DFT results

Crystal & Symmetry & System & Method & Remark & Substitution energy [eV] \\
\hline
LaYRh2Ge4 & C2/m & Pb substituting for Ge (site 2 of 3), 1 in 16 & r²SCAN & - & 1.05 \\
orthorhombic HfZr$_{2}$TiN$_{2}$ & Amm2 & carbon replacing nitrogen (C$_{\mathrm{N}}$) (next to 2 Hf, 2 Ti and 2 Zr), on 1 of 8 sublattice sites & MS1 & doubtful: it includes the strain energy of another functional's geometry & 1.72 \\
rhombohedral MgRhF$_{6}$ & R$\bar{3}$ & antimony replacing rhodium (Sb$_{\mathrm{Rh}}$), on 1 of 4 sublattice sites & GGA-PBEsol & - & -4.37 \\
trigonal Ba$_{6}$PtNi & P$\bar{3}$1c & cobalt replacing platinum (Co$_{\mathrm{Pt}}$), on 1 of 4 sublattice sites & GGA-PBEsol & - & 2.92 \\
MgInGaO4 & Imma & Ge substituting for In, 1 in 4 & r²SCAN & - & 1.51 \\
tetragonal SrAu$_{2}$Ag$_{2}$ & I4/mmm & lead replacing silver (Pb$_{\mathrm{Ag}}$), on 1 of 10 sublattice sites & r²SCAN & doubtful & 0.01 \\
tetragonal YCo$_{2}$SiP & I4mm & iron replacing cobalt (Fe$_{\mathrm{Co}}$), on 1 of 10 sublattice sites & PET-OMat-S (machine-learned potential) & - & 0.13 \\
orthorhombic ZrSnSe$_{4}$ & Pmn2$_{1}$ & tantalum replacing zirconium (Ta$_{\mathrm{Zr}}$), on 1 of 4 sublattice sites & rVV10 & - & 1.36 \\
orthorhombic LaYAuSi$_{3}$ & Fmmm & cadmium replacing gold (Cd$_{\mathrm{Au}}$), on 1 of 4 sublattice sites & r2SCAN+SOC & doubtful: it includes the strain energy of another functional's geometry & 1.87 \\
hexagonal Mg$_{3}$PtAl$_{3}$Ge$_{2}$ & P$\bar{6}$2m & lead replacing germanium (Pb$_{\mathrm{Ge}}$), on 1 of 6 sublattice sites & r²SCAN & - & 1.05 \\
orthorhombic WMoGe$_{2}$Si$_{2}$ & Amm2 & zirconium replacing tungsten (Zr$_{\mathrm{W}}$), on 1 of 6 sublattice sites & SCAN+rVV10 & doubtful: it includes the strain energy of another functional's geometry & -0.26 \\
CdZn5S2Se4 & P1 & N substituting for Se (site 2 of 4), 1 in 8 & r²SCAN & doubtful: it includes the strain energy of another functional's geometry & 3.40 \\
monoclinic In$_{5}$Se$_{6}$ & C2/m & gallium replacing indium (Ga$_{\mathrm{In}}$) (site 2 of 3), on 1 of 15 sublattice sites & r2SCAN+D3(BJ)-ATM & - & 0.47 \\
MgTl2SnS4 & I-42m & Ge substituting for Sn, 1 in 4 & HSE & - & -0.02 \\
Ga7N2P3As2 & P1 & C substituting for N (site 2 of 2), 1 in 4 & r2SCAN+D3(BJ)-ATM & doubtful & 1.79 \\
monoclinic YAg$_{7}$Al$_{5}$ & C2 & gallium replacing aluminum (Ga$_{\mathrm{Al}}$) (next to 6 Ag and 4 Al), on 1 of 10 sublattice sites & AM05 & doubtful: it includes the strain energy of another functional's geometry & 0.02 \\
Pt5GaP & P4/mmm & Cd substituting for Ga, 1 in 4 & HSE & - & 0.75 \\
rhombohedral KLa$_{2}$TaO$_{6}$ & R3 & cesium replacing potassium (Cs$_{\mathrm{K}}$), on 1 of 4 sublattice sites & GGA-PBEsol & - & 0.51 \\
Ti2Ag & I4/mmm & Sb substituting for Ag, 1 in 9 & r²SCAN & - & -0.71 \\
tetragonal RaPo$_{3}$ & P4/mbm & arsenic replacing polonium (As$_{\mathrm{Po}}$) (6-fold site), on 1 of 24 sublattice sites & GGA-PBEsol & - & 0.97 \\
HgZn3Te4 & Pmn21 & Ag substituting for Hg, 1 in 4 & PET-OMAD-S (machine-learned potential) & - & 0.45 \\
monoclinic Al$_{2}$Ge$_{2}$O$_{7}$ & P2$_{1}$/m & antimony replacing germanium (Sb$_{\mathrm{Ge}}$) (site 1 of 2), on 1 of 8 sublattice sites & GGA-PBEsol & - & 2.56 \\
rhombohedral MoCo$_{3}$Si$_{4}$ & R3 & gallium replacing silicon (Ga$_{\mathrm{Si}}$) (next to 6 Co, 1 Mo and 6 Si), on 1 of 16 sublattice sites & HSE & doubtful: it includes the strain energy of another functional's geometry & 0.78 \\
L12 FePd3 & Pm-3m & V substituting for Fe, 1 in 8 & BEEF-vdW & - & -0.36 \\